Calculations on the Y-Ta pair (Y(Hf)–Ta(Hf)) in o-hafnium(IV) oxide [Pca21, orthorhombic] (charge +1, spin 1/2, about C1 symmetry, nucleus: O with 3 Hf at 2.05 to 2.28 Å, 2.38 Å from the atom with the most spin) with PBEsol on HSE06 geometries (remark: the electron may be partly the host's own) yield a ¹⁷O isotropic hyperfine coupling constant of -20.6 MHz, a ¹⁷O dipolar hyperfine coupling T (A∥ = a_iso + 2T) of -40.8 MHz, an electric quadrupole interaction constant eQV_zz/h of O-17 of -3.84 MHz and a local spin population from Voronoi analysis of 0.263 electrons.
Calculations on the Sr-C pair (Sr(Hf)–C(O)) in hafnium zirconate [Pc, monoclinic] (polar orthorhombic phase, Hf and Zr in alternate (001) planes, charge -1, spin 1/2, on the O site with 2 Hf and 1 Zr at a mean 2.11 Å, about C1 symmetry, nucleus: O with 2 Hf at 2.16 to 2.46 Å and 2 Zr at 2.18 to 2.19 Å, 2.65 Å from the atom with the most spin) with HSE06 hybrid DFT yield a ¹⁷O isotropic hyperfine coupling constant of -14.4 MHz, a ¹⁷O dipolar hyperfine coupling T (A∥ = a_iso + 2T) of -4.38 MHz, an electric quadrupole interaction constant eQV_zz/h of O-17 of 1.22 MHz, an electric field gradient asymmetry parameter of 0.54, a local spin population from Voronoi analysis of 0.029 electrons and a spin-up minus spin-down s occupation in the atom's PAW sphere of 0.002 electrons.
With DD-PBE0 on HSE06 geometries, we obtain for interstitial H in ZrSiO4 [I41/amd] (charge 0, spin 1/2, about C1 symmetry, nucleus: O with 1 Si at 1.64 Å and 2 Zr at 2.19 to 2.31 Å, 4.02 Å from the atom with the most spin) (remark: this charge is never the stable one) a ¹⁷O isotropic hyperfine coupling constant of -2.87 MHz, a ¹⁷O dipolar hyperfine coupling T (A∥ = a_iso + 2T) of -0.26 MHz, an electric quadrupole interaction constant eQV_zz/h of O-17 of -2.54 MHz and a local spin population from Voronoi analysis of 0.001 electrons.
With HSE06 hybrid DFT, we obtain for the Zn-Ga pair (Zn(Sn)–Ga(Sn)) in rutile tin(IV) oxide [P42/mnm, tetragonal] (charge -2, spin 1/2, about Cs symmetry, nucleus: O with 1 Ga at 2.09 Å, 1 Sn at 2.14 Å and 1 Zn at 2.29 Å, with the most spin) a ¹⁷O isotropic hyperfine coupling constant of -50.9 MHz, a ¹⁷O dipolar hyperfine coupling T (A∥ = a_iso + 2T) of -135 MHz, an electric quadrupole interaction constant eQV_zz/h of O-17 of -14.3 MHz, an electric field gradient asymmetry parameter of 0.38, a local spin population from Voronoi analysis of 0.937 electrons and a spin-up minus spin-down s occupation in the atom's PAW sphere of 0.013 electrons.
Calculations on interstitial Rh in α-Al2O3 [R-3c] (charge 0, spin 1/2, about C1 symmetry, nucleus: O with 3 Al at 1.82 to 1.93 Å and 1 Rh at 2.03 Å, 2.03 Å from the atom with the most spin) with DD-PBE0 on HSE06 geometries yield a ¹⁷O isotropic hyperfine coupling constant of -32.1 MHz, a ¹⁷O dipolar hyperfine coupling T (A∥ = a_iso + 2T) of -9.53 MHz, an electric quadrupole interaction constant eQV_zz/h of O-17 of -2.70 MHz and a local spin population from Voronoi analysis of 0.048 electrons.
With PBEsol on HSE06 geometries, we obtain for Sc on Zr's site next to a vacancy of O in monoclinic ZrO2 [P21/c] (charge +2, spin 1/2, on the O site with 3 Zr at a mean 2.09 Å, about C1 symmetry, nucleus: O with 2 Zr at 2.05 to 2.18 Å and 1 Sc at 2.11 Å, 2.51 Å from the atom with the most spin) a ¹⁷O isotropic hyperfine coupling constant of -17.5 MHz, a ¹⁷O dipolar hyperfine coupling T (A∥ = a_iso + 2T) of -26.2 MHz, an electric quadrupole interaction constant eQV_zz/h of O-17 of 2.03 MHz and a local spin population from Voronoi analysis of 0.171 electrons.
Calculations on the Sr-Hf pair (Sr(La)–Hf(La)) in A-type lanthanum sesquioxide (charge +1, spin 1/2, about C1 symmetry, nucleus: O with 1 O at 2.42 Å and 5 La at 2.66 to 2.81 Å, with the most spin) with HSE06 hybrid DFT (remark: a lower, rearranged state exists) yield a ¹⁷O isotropic hyperfine coupling constant of -58.1 MHz, a ¹⁷O dipolar hyperfine coupling T (A∥ = a_iso + 2T) of -111 MHz, an electric quadrupole interaction constant eQV_zz/h of O-17 of -13.0 MHz, an electric field gradient asymmetry parameter of 0.05, a local spin population from Voronoi analysis of 0.746 electrons and a spin-up minus spin-down s occupation in the atom's PAW sphere of 0.013 electrons.
Calculations on Hf on Ge's site next to Si on Ge's site in α-quartz GeO2 [P3121] (charge +1, spin 1/2, about C1 symmetry, nucleus: O with 1 Si at 1.69 Å and 1 Hf at 2.10 Å, with the most spin) with PBEsol on HSE06 geometries (remark: HSE06, which gave the structure, may spread the hole too far) yield a ¹⁷O isotropic hyperfine coupling constant of -15.4 MHz, a ¹⁷O dipolar hyperfine coupling T (A∥ = a_iso + 2T) of -62.7 MHz, an electric quadrupole interaction constant eQV_zz/h of O-17 of -5.39 MHz and a local spin population from Voronoi analysis of 0.424 electrons.
Calculations on Ti-site Os (Os(Ti)) in rutile titanium(IV) oxide (charge +2, spin 1, about C2h symmetry, nucleus: O with 3 Ti at 1.90 to 1.97 Å, 5.44 Å from the atom with the most spin, mean of 2 alike) with HSE06 hybrid DFT yield a ¹⁷O isotropic hyperfine coupling constant of -0.99 MHz, a ¹⁷O dipolar hyperfine coupling T (A∥ = a_iso + 2T) of -0.09 MHz, an electric quadrupole interaction constant eQV_zz/h of O-17 of 1.67 MHz, an electric field gradient asymmetry parameter of 0.73 and a local spin population from Voronoi analysis of 0.001 electrons.
Calculations on the S-Hf pair (S(O)–Hf(Si)) in alpha-quartz silicon(IV) oxide (charge +1, spin 1/2, about C1 symmetry, nucleus: O with 1 Si at 1.61 Å and 1 Hf at 1.89 Å, 2.9 Å from the atom with the most spin) with PBEsol on HSE06 geometries yield a ¹⁷O isotropic hyperfine coupling constant of -2.82 MHz, a ¹⁷O dipolar hyperfine coupling T (A∥ = a_iso + 2T) of -3.60 MHz, an electric quadrupole interaction constant eQV_zz/h of O-17 of -2.61 MHz and a local spin population from Voronoi analysis of 0.023 electrons.
Calculations on Mg-site Pd (Pd(Mg)) in B1 magnesium monoxide (charge +1, spin 1/2, about D4h symmetry, nucleus: O with 1 Pd at 2.05 Å and 5 Mg at 2.12 to 2.19 Å, 2.05 Å from the atom with the most spin, mean of 4 alike) with PBEsol on HSE06 geometries yield a ¹⁷O isotropic hyperfine coupling constant of -12.3 MHz, a ¹⁷O dipolar hyperfine coupling T (A∥ = a_iso + 2T) of -4.19 MHz, an electric quadrupole interaction constant eQV_zz/h of O-17 of -5.86 MHz and a local spin population from Voronoi analysis of 0.021 electrons.
With PBEsol on HSE06 geometries, we obtain for the Ti-Al pair (Ti(Hf)–Al(Si)) in zircon-type hafnium(IV) silicate (charge +2, spin 3/2, about C1 symmetry, nucleus: O with 1 Si at 1.66 Å and 1 Hf at 2.11 Å, 3.49 Å from the atom with the most spin) a ¹⁷O isotropic hyperfine coupling constant of -8.92 MHz, a ¹⁷O dipolar hyperfine coupling T (A∥ = a_iso + 2T) of -24.5 MHz, an electric quadrupole interaction constant eQV_zz/h of O-17 of -6.53 MHz and a local spin population from Voronoi analysis of 0.473 electrons.
Calculations on the F-Ca pair (F(O)–Ca(Y)) in bixbyite yttrium sesquioxide (charge +1, spin 1/2, on the Y site with 6 O at a mean 2.28 Å, about C1 symmetry, nucleus: O with 4 Y at 2.22 to 2.38 Å, 2.97 Å from the atom with the most spin) with HSE06 hybrid DFT yield a ¹⁷O isotropic hyperfine coupling constant of -7.74 MHz, a ¹⁷O dipolar hyperfine coupling T (A∥ = a_iso + 2T) of -8.39 MHz, an electric quadrupole interaction constant eQV_zz/h of O-17 of 1.08 MHz, an electric field gradient asymmetry parameter of 0.64, a local spin population from Voronoi analysis of 0.047 electrons and a spin-up minus spin-down s occupation in the atom's PAW sphere of 0.001 electrons.
Calculations on the O-Mn pair (O(N)–Mn(Ga)) in wurtzite gallium mononitride (charge 0, spin 5/2, about Cs symmetry, nucleus: O with 3 Ga at 1.97 to 1.98 Å and 1 Mn at 2.16 Å, part of the defect, 2.16 Å from the atom with the most spin) with PBEsol on HSE06 geometries yield a ¹⁷O isotropic hyperfine coupling constant of -7.95 MHz, a ¹⁷O dipolar hyperfine coupling T (A∥ = a_iso + 2T) of -0.92 MHz, an electric quadrupole interaction constant eQV_zz/h of O-17 of 2.72 MHz and a local spin population from Voronoi analysis of 0.085 electrons.